{"compound": "VBaO2", "space_group": "R-3m", "method": "LAK", "remark": "not the ground state", "electronic density of states near the Fermi level (within about 0.2 eV) [states/eV per atom]": 0.953, "avg. Fermi velocity vF [10⁵ m/s]": 0.572, "spin polarization near EF [%]": 90.89, "highest spin magnetic moment among all atomic sites [μ_B]": 2.462}